1. orthorhombic GaTlCl4 (#62): r2SCAN+rVV10 hole eff. mass (a direction) 1.5 mₑ, hole mass parallel to the c-axis 4.8 mₑ, hole mass along the b-axis 7.4 mₑ
2. trigonal PtCdCl6 (#163): r2SCAN+rVV10 mh* (ab plane) 3.5 mₑ, hole mass parallel to the c-axis 2.5 mₑ
3. monoclinic Sn2ClF3 (#11): r2SCAN+rVV10 hole mass 3° off [10−1] 0.71 mₑ, hole mass along the b-axis 1.0 mₑ, hole mass 23° off [101] 3.2 mₑ
4. tetragonal NbSrO2N (#99): r2SCAN meta-GGA mh* (ab plane) 12 mₑ, hole mass parallel to the c-axis 0.23 mₑ
5. monoclinic AlRb3O3 (#12): r2SCAN meta-GGA mh* (23° from c*) 8.4 mₑ, hole effective mass at 23° from the a axis 11 mₑ, hole mass along the b-axis 16 mₑ
6. CsRbHfO3 (C2/c): r2SCAN meta-GGA effective hole mass along a direction tilted 12° from the c axis 1.2 mₑ, m* of holes at 12° from the normal to (100) 7.2 mₑ
7. monoclinic KCmSiS4 (#4): r2SCAN+rVV10 hole mass along the b-axis 0.73 mₑ, hole mass 16° off [10−1] 4.4 mₑ, m*h (∥ [101]) 14 mₑ
8. Na3GaCr2S6 (C2/m): r2SCAN meta-GGA hole eff. mass (a direction) 1.3 mₑ, hole mass along the b-axis 1.6 mₑ, mh* (⊥ ab plane) 11 mₑ
9. tetragonal BaCsSb (#129): r2SCAN+rVV10 mh* (ab plane) 0.93 mₑ, hole mass parallel to the c-axis 2.7 mₑ
10. C13H18N2O5 (P21): r2SCAN+rVV10 hole mass 2° off [10−1] 28 mₑ
11. triclinic C9H11NO3S (#2): r2SCAN+rVV10 hole effective mass at 12° from the a axis 4.4 mₑ, effective hole mass along a direction tilted 4° from the c axis 12 mₑ
12. rhombohedral Hf3K2OF12 (#166): r2SCAN meta-GGA mh* (ab plane) 32 mₑ
13. tetragonal Mg4FrP3 (#123): r2SCAN+rVV10 mh* (ab plane) 2.2 mₑ, hole mass parallel to the c-axis 0.84 mₑ
14. CeCd(AsO4)2 (I-4m2): r2SCAN meta-GGA mh* (ab plane) 3.6 mₑ, hole mass parallel to the c-axis 4.1 mₑ
15. triclinic CoAgF6 (#2): r2SCAN+U+rVV10 hole effective mass at 9° from the normal to the ac plane 1.2 mₑ, effective hole mass along a direction tilted 15° from the c axis 7.6 mₑ, hole effective mass at 13° from the a axis 13 mₑ
16. monoclinic CsTe4 (#14): r2SCAN+rVV10 hole mass along the b-axis 0.16 mₑ, hole mass 2° off [101] 0.34 mₑ, hole effective mass at 24° from the a axis 2.6 mₑ
17. LiCa2LaTe4 (P2/m): r2SCAN+rVV10 m* of holes at 6° from the normal to (100) 0.45 mₑ, effective hole mass along a direction tilted 6° from the c axis 1.0 mₑ, hole mass along the b-axis 1.3 mₑ
18. KCuIF (P3m1): r2SCAN+rVV10 mh* (ab plane) 0.76 mₑ
19. Y4MgMn3O12 (P-1): r2SCAN+U hole mass 4° off [110] 0.61 mₑ, mh* (6° from c*) 1.1 mₑ, hole mass 8° off [1−10] 3.1 mₑ
20. Na2LiOCl (P4/mmm): r2SCAN meta-GGA mh* (ab plane) 6.7 mₑ, hole mass parallel to the c-axis 7.2 mₑ
21. triclinic NiLiCl4 (#2): r2SCAN+U+rVV10 hole effective mass at 27° from the a axis 1.5 mₑ, hole mass 3° off [011] 3.0 mₑ, hole mass 13° off [1−11] 7.0 mₑ
22. monoclinic SnZnKRb (#11): r2SCAN meta-GGA effective hole mass along a direction tilted 11° from the c axis 0.79 mₑ, hole mass along the b-axis 1.3 mₑ, m* of holes at 11° from the normal to (100) 4.7 mₑ
23. orthorhombic CoZnNa2F7 (#74): r2SCAN+U hole eff. mass (a direction) 1.1 mₑ, hole mass parallel to the c-axis 6.8 mₑ, hole mass along the b-axis 20 mₑ
24. monoclinic C12H22Br2 (#15): r2SCAN+rVV10 hole mass 4° off [101] 0.57 mₑ, hole mass 24° off [10−1] 2.6 mₑ, hole mass along the b-axis 7.4 mₑ